Calculated properties

With r2SCAN, we obtain for Zr6C5 (C2/m) an average volume per atom of 14.3 Å³ per atom.
With r2SCAN, we obtain for SrCrTeO6 (P312) an average volume per atom of 13.6 Å³ per atom.
Calculations on YCu6O8 (Fm-3m) with r2SCAN yield an average volume per atom of 13.1 Å³ per atom.
Calculations on Tb4CuS3 (Cmmm) with r2SCAN yield an average volume per atom of 21.8 Å³ per atom.